First-principles data

A substitutional copper impurity at the tin site in cubic PbSn₃Se₄ (Pm-3m, No. 221) (on 1 of 12 sublattice sites) was studied in PBEsol (remark: doubtful), where its substitutional energy equals 1.5 eV.

Within PBE, a substitutional zinc impurity at the aluminum site in orthorhombic TaAlO₄ (Cmmm, No. 65) (on 1 of 4 sublattice sites) (remark: doubtful: it includes the strain energy of another functional's geometry) is found to have a substitutional energy of 5.4 eV.

Within LDA, W substituting for Ta in TaTi3Si4 (Pmmm) (1 in 4) (remark: doubtful: it includes the strain energy of another functional's geometry) is found to have a substitutional energy of 0.7 eV.

Ga substituting for Ge (site 1 of 3) in Ge3Si7 (Cm) (1 in 9) was studied in PBE (remark: doubtful: it includes the strain energy of another functional's geometry), where its substitutional energy equals 0.4 eV.

C substituting for O (next to 1 Li and 2 Os) in LiOs2AgO6 (R32) (1 in 24) was studied in PBE (remark: doubtful: it includes the strain energy of another functional's geometry), where its substitutional energy equals 3.1 eV.

Within PBE, B substituting for C (next to 4 Si) in HfSi4C5 (I-4) (1 in 20) is found to have a substitutional energy of 1.8 eV.

Within SCAN, a substitutional gallium impurity at the zinc site (site 2 of 3) in monoclinic ordered Mg₀.₄Zn₀.₆O (Cm, No. 8) (on 1 of 9 sublattice sites) (remark: doubtful: it includes the strain energy of another functional's geometry) is found to have a substitutional energy of 0.3 eV.

In substituting for Mg in MgMnTe2 (P-4m2) (1 in 8) was studied in RPBE (remark: doubtful: it includes the strain energy of another functional's geometry), where its substitutional energy equals 1.5 eV.

Within PBE+D3(BJ), a substitutional iodine impurity at the selenium site (site 7 of 7) in monoclinic Mo₂W₂SSe₇ (Cm, No. 8) (on 1 of 14 sublattice sites) is found to have a substitutional energy of 1.4 eV.

A substitutional phosphorus impurity at the sulfur site (site 3 of 3) in trigonal ordered SnS₁.₅Se₀.₅ (P3m1, No. 156) (on 1 of 12 sublattice sites) was studied in PBE+D3(BJ), where its substitutional energy equals 2.0 eV.

Within SevenNet-0 (machine-learned potential), a substitutional iodine impurity at the sulfur site (3-fold site) in a sheet of ordered Bi₂S₁.₅Te₁.₅ (on 1 of 6 sublattice sites) is found to have a substitutional energy of -0.6 eV.

A substitutional germanium impurity at the aluminum site in full-Heusler AlMn₂V (on 1 of 8 sublattice sites) was studied in PBE (remark: doubtful), where its substitutional energy equals 0.1 eV.

A substitutional phosphorus impurity at the nitrogen site (site 6 of 6) in trigonal AlGa₃In₂N₆ (P3m1, No. 156) (on 1 of 24 sublattice sites) was studied in r2SCAN+D3(BJ) (remark: doubtful: it includes the strain energy of another functional's geometry), where its substitutional energy equals 1.9 eV.

Within PBE, a substitutional arsenic impurity at the sulfur site (next to 3 W) in hexagonal ordered Mo₀.₅W₀.₅S₂ (P-6m2, No. 187) (on 1 of 16 sublattice sites) (remark: doubtful: it includes the strain energy of another functional's geometry) is found to have a substitutional energy of 2.3 eV.

Within revPBE, a substitutional boron impurity at the carbon site in monoclinic Ti₂C (C2/m, No. 12) (on 1 of 12 sublattice sites) (remark: doubtful: it includes the strain energy of another functional's geometry) is found to have a substitutional energy of 1.1 eV.

Within MS2, a substitutional arsenic impurity at the sulfur site (site 2 of 3) in trigonal ordered PtS₁.₅Te₀.₅ (P3m1, No. 156) (on 1 of 12 sublattice sites) (remark: doubtful: it includes the strain energy of another functional's geometry) is found to have a substitutional energy of 0.1 eV.